DFT results

- ordered W0.5Mo0.5Te2 [#187], Bi_Te (next to 3 W), substitution level 1/16: r2SCAN+rVV10 substitutional energy 1.67 eV
- Cu4OSe [#215], Bi_Se, substitution level 1/4: revPBE+D3(BJ) (remark: doubtful: it includes the strain energy of another functional's geometry) substitutional energy 1.65 eV
- Ca2Mn3O8 [#12], Sb_Mn (site 2 of 2), substitution level 1/6: DFT-r2SCAN (remark: doubtful: it includes the strain energy of another functional's geometry) substitutional energy 1.87 eV
- HfSnS4 [P3m1], P substituting for S (site 3 of 4), 1 in 16: DFT (LDA) (remark: doubtful: it includes the strain energy of another functional's geometry) substitutional energy 2.78 eV